Calculated properties

1. cubic platinum in Fm-3m, cubic, freestanding 1.11-nm-thick (110)-oriented thin film, number of atomic layers N = 8: r²SCAN on rescaled PBEsol geometries (remark: this method missed its lab check on elements' work functions) work function 5.29 eV
2. Ag(111) surface carrying 6.9 adsorbed iodine atoms per nm², with no termination before adsorption, A = 0.86 nm² per surface cell: r²SCAN+rVV10 (remark: a rebuilt layer, which a real surface needn't reach; this method missed its lab check on level shifts) work function Φ 5.55 eV, change in work function from the unmodified surface 1.05 eV
3. adlayer of atomic Si on Si-terminated MnP-type RhSi(011) (axes b < a < c), lateral cell area: 1.58 nm²: rev-vdW-DF2 work function at a coverage of 16.4 per nm² 4.83 eV, mean Bader partial charge summed over each adsorbate, at 16.4 adsorbates per square nanometer 0.10 e, work function at a coverage of 17.7 per nm² 4.78 eV, mean Bader partial charge summed over each adsorbate, at 17.7 adsorbates per square nanometer 0.09 e
4. pseudomorphic Fe on Pd(110), 2 monolayers: r²SCAN+rVV10 (remark: the slab's magnetism may be an artefact) work function Φ 3.88 eV, minimum first-layer–substrate Pd distance 2.65 Å, q_Bader per atom (first layer) 0.33 e, abs(μ_spin) per atom (Hirshfeld, top layer) 3.38 μB, top-layer εd relative to EF -1.76 eV
5. NbAs in I41md, free-standing 1.77 nm thick (001) film, 12 atomic layers, unlike faces with the top one Nb-terminated, with 8.3 O atoms/nm² adsorbed in an ordered layer on the top face: RPBE on rescaled r²SCAN geometries (remark: this method missed its lab check on elements' work functions) WF (avg. of top and bottom faces) 5.03 eV
6. lone Ni atom on a free-standing graphene membrane with a divacancy, 4 of its perimeter carbon atoms being replaced by O, initial adsorption site, periodic layer of 70 atoms per supercell: r²SCAN+rVV10 work function on the adatom side of the sheet 3.68 eV
7. cubic iridium in Fm-3m, cubic, freestanding 1.16-nm-thick (100)-oriented thin film, 6 atomic planes, ordered array of 6.7 F adatoms per nm² on the upper surface: DFT (r2SCAN) (remark: this method missed its lab check on elements' work functions) WF (avg. of top and bottom faces) 6.04 eV
8. Al3Ta(110)-Al surface carrying an atomic I adlayer, lateral cell area: 1.4 nm²: rev-vdW-DF2 work function at a coverage of 6.5 per nm² 5.19 eV, mean Bader partial charge summed over each adsorbate, at 6.5 adsorbates per square nanometer -0.64 e
9. adlayer of atomic Ru on Ru/Si-terminated CsCl-type RuSi(110), lateral cell area: 0.97 nm²: rev-vdW-DF2 (remark: lies above a mixture of thinner and denser layers in rev-vdW-DF2) work function at a coverage of 4.1 per nm² 4.61 eV, mean Bader partial charge summed over each adsorbate, at 4.1 adsorbates per square nanometer -0.36 e, work function at a coverage of 6.2 per nm² 4.67 eV, mean Bader partial charge summed over each adsorbate, at 6.2 adsorbates per square nanometer -0.33 e
10. NH2 overlayer on W(110), lateral cell area: 1.14 nm²: rev-vdW-DF2 work function at a coverage of 7.0 per nm² 2.92 eV, mean Bader partial charge summed over each adsorbate, at 7.0 adsorbates per square nanometer -0.56 e, work function at a coverage of 7.9 per nm² 2.74 eV, mean Bader partial charge summed over each adsorbate, at 7.9 adsorbates per square nanometer -0.56 e, work function at a coverage of 8.8 per nm² 2.68 eV, mean Bader partial charge summed over each adsorbate, at 8.8 adsorbates per square nanometer -0.56 e
11. bare Ru(0001), full inhibitor layer of butanoic acid (bound by nPrCOOH → C4H7O2* + ½ H2), 1.57 nm² cell, 6.3 molecules per nm²: r²SCAN+rVV10 work function Φ 3.31 eV
12. Mo(110)-(2×1)-O (0.5 ML, threefold hollow sites) after adsorption of 10.7 Cl atoms/nm², A = 1.12 nm² per surface cell: RPBE//r²SCAN+rVV10 (remark: a rebuilt layer, which a real surface needn't reach; r2SCAN+rVV10 missed its lab check on level shifts) work function Φ 5.91 eV, change in work function from the unmodified surface 1.01 eV